When a W atom (in C5O5W; bonded to 5 C, and to 3 W of the surface) of the adsorbed product of the step W(CO)6 → W(CO)5* + CO* on clean W(110) (0.88 nm⁻² coverage) is calculated with r2SCAN ΔSCF on r2SCAN+rVV10 geometries (remark: its lab check passed, but had no case like this; the product may have lower forms; less sure for a transition metal in a compound), the core-level W 4f7/2 binding energy (from the Fermi level, calibrated to one measured line) is 31.02 eV, the core-level W 4f7/2 binding-energy shift (relative to the substrate's own line) is -0.37 eV, the initial-state part of the W 4f7/2 shift (relative to the substrate's own line) is -0.59 eV and the final-state (screening) part of the W 4f7/2 shift (relative to the substrate's own line) is 0.22 eV.